DFT results

[DFT-r2SCAN] Y₂Pd₉Cu [P4/mmm, tetragonal]: magnetic moment = 0.03 μB per atom
[DFT-r2SCAN] BaRu(AsO₄)₂ [P-3, trigonal]: magnetic moment = 0.17 μB per atom
[DFT-r2SCAN] RbYb(SO₄)₂ [P2/c, monoclinic]: magnetic moment = 0.08 μB per atom
[r2SCAN+rVV10] RbMgMnTe3 [P21/m]: magnetic moment = 0.00 μB per atom